DFT results

Within HSE06, the (100) surface of Pb4SnTe5 (I4/mmm) (6.8 Å film) (remark: doubtful: it includes the strain energy of another functional's geometry) is found to have a surface energy σ of 0.45 J m⁻².

A (100)-oriented surface of tetragonal PtCuCaGe2 (I-4m2) (film 4.2 angstroms in thickness) was studied in r2SCAN+SOC (remark: doubtful: it includes the strain energy of another functional's geometry), where its surface energy σ equals 0.92 J m⁻².

Within PBEsol, a (11-20)-oriented surface of rhombohedral CuGdO2 (R-3m) (film 3.6 angstroms in thickness) is found to have a surface energy σ of 0.79 J m⁻².

A (100)-oriented surface of orthorhombic SnCuAg2 (Pmmn) (film 6.9 angstroms in thickness) was studied in PBEsol, where its surface energy σ equals 0.85 J m⁻².

A (100)-oriented surface of orthorhombic Ag2GeS2Te (Imm2) (film 6.2 angstroms in thickness) was studied in r²SCAN, where its surface energy σ equals 0.32 J m⁻².

A (100)-oriented surface of tetragonal Al2CuAgS4 (I-42m) (film 13.3 angstroms in thickness) was studied in PET-MAD-S 1.6+D3(BJ) (machine-learned potential), where its surface energy σ equals 1.41 J m⁻².

Within PBEsol+D3(BJ), a (11-20)-oriented surface of trigonal ordered KHgAs0.5Sb0.5 (P3m1) (film 9.3 angstroms in thickness) (remark: doubtful: it includes the strain energy of another functional's geometry) is found to have a surface energy σ of 0.54 J m⁻².

A (100)-oriented surface of tetragonal ordered Zr0.5Ti1.5Ge (I4mm) (film 7.4 angstroms in thickness) was studied in HSEsol (remark: doubtful: it includes the strain energy of another functional's geometry), where its surface energy σ equals 2.37 J m⁻².

Within r2SCAN+SOC, a (10-10)-oriented surface of hexagonal Al2Pt3Sc (P6_3/mmc) (film 11.1 angstroms in thickness) (remark: doubtful: it includes the strain energy of another functional's geometry) is found to have a surface energy σ of 2.04 J m⁻².

A (110)-oriented surface of tetragonal Cu4Au (I4/m) (film 8.3 angstroms in thickness) was studied in HSE06 (remark: doubtful: it includes the strain energy of another functional's geometry), where its surface energy σ equals 1.42 J m⁻². Measurements on Cu0.8Au0.2 (alloy) find a mean surface energy of 1.16 J/m² (1123 K).

A (001)-oriented surface of orthorhombic Tl3ClBr2 (Immm) (film 13.7 angstroms in thickness) was studied in r²SCAN, where its surface energy σ equals 0.16 J m⁻².

Within HSE12, a (001)-oriented surface of orthorhombic ordered Sc0.75In0.25N (Pmmn) (film 12.7 angstroms in thickness) (remark: doubtful: it includes the strain energy of another functional's geometry) is found to have a surface energy σ of 2.04 J m⁻².

A (100)-oriented surface of orthorhombic CdBa2P2 (Cmc2_1) (film 8.9 angstroms in thickness) was studied in PBEsol, where its surface energy σ equals 0.84 J m⁻².

A (101)-oriented surface of tetragonal Au3TiMg2 (P4/mmm) (film 12.0 angstroms in thickness) was studied in PBEsol, where its surface energy σ equals 1.42 J m⁻².

Within MACE-MPA-0 (machine-learned potential), a (111)-oriented surface of cubic OsBa2H6 (Fm-3m) (film 4.6 angstroms in thickness) is found to have a surface energy σ of 0.37 J m⁻².

Within r2SCAN+rVV10, a (110)-oriented surface of cubic InAgAuY (F-43m) (film 9.7 angstroms in thickness) is found to have a surface energy σ of 1.27 J m⁻².

Within r²SCAN, a (100)-oriented surface of triclinic CuTa2O6 (copper(II) tantalate) (P-1) (film 7.3 angstroms in thickness) (remark: not the ground state) is found to have a surface energy σ of 0.86 J m⁻².

A (10-10)-oriented surface of rhombohedral ZnPt2RhSc4 (R-3m) (film 4.0 angstroms in thickness) was studied in HSE06 (remark: doubtful: it includes the strain energy of another functional's geometry), where its surface energy σ equals 1.52 J m⁻².

A (110)-oriented surface of tetragonal Ni3Fe2Mn5 (P4/mmm) (film 4.0 angstroms in thickness) was studied in PBEsol, where its surface energy σ equals 2.44 J m⁻².

A (100)-oriented surface of tetragonal NiPt8 (I4/mmm) (film 8.2 angstroms in thickness) was studied in r²SCAN (remark: doubtful), where its surface energy σ equals 2.21 J m⁻².

The (101) surface of CaSc4Zn5 (P4/mmm) (9.9 Å film) was studied in WC (remark: doubtful: it includes the strain energy of another functional's geometry), where its surface energy σ equals 1.70 J m⁻².

The (11-20) surface of PdSnSe2 (R-3m) (3.9 Å film) was studied in SCAN+rVV10 (remark: doubtful: it includes the strain energy of another functional's geometry), where its surface energy σ equals 0.40 J m⁻².

Within r²SCAN, a (0001)-oriented surface of beta-diplutonium trioxide (film 11.7 angstroms in thickness) (remark: doubtful: it includes the strain energy of another functional's geometry) is found to have a surface energy σ of 0.83 J m⁻².

A (11-20)-oriented surface of rhombohedral B4PAs2Sb (R3m) (film 3.4 angstroms in thickness) was studied in PET-MAD-S 1.6 (machine-learned potential), where its surface energy σ equals 1.07 J m⁻².

A (100)-oriented surface of tetragonal Rh3RuHf4 (I4/mmm) (film 6.8 angstroms in thickness) was studied in r²SCAN, where its surface energy σ equals 1.82 J m⁻².

The (101) surface of Nb8Au (I4/mmm) (6.4 Å film) was studied in MS1 (remark: doubtful: it includes the strain energy of another functional's geometry), where its surface energy σ equals 2.50 J m⁻².

The (10-10) surface of W3Mo3Al2 (R32) (8.1 Å film) was studied in PET-MAD-S 1.6 (machine-learned potential), where its surface energy σ equals 3.12 J m⁻².

A (11-20)-oriented surface of hexagonal TlY2CsSe4 (P-6m2) (film 10.3 angstroms in thickness) was studied in optPBE-vdW (remark: doubtful: it includes the strain energy of another functional's geometry), where its surface energy σ equals 0.61 J m⁻².

Within HSE06, a (110)-oriented surface of cubic GaCu2Ti (Fm-3m) (film 4.2 angstroms in thickness) (remark: doubtful: it includes the strain energy of another functional's geometry) is found to have a surface energy σ of 1.59 J m⁻².

A (101)-oriented surface of tetragonal InPd4Y5 (P4/mmm) (film 3.4 angstroms in thickness) was studied in PBEsol, where its surface energy σ equals 1.45 J m⁻².

Within PBEsol, a (11-20)-oriented surface of rhombohedral SnPbTe2 (R3m) (film 8.8 angstroms in thickness) is found to have a surface energy σ of 0.31 J m⁻².

Within PET-OMat-S (machine-learned potential), the (001) surface of TaNb2O6 (P42/mnm) (13.1 Å film) is found to have a surface energy σ of 1.10 J m⁻².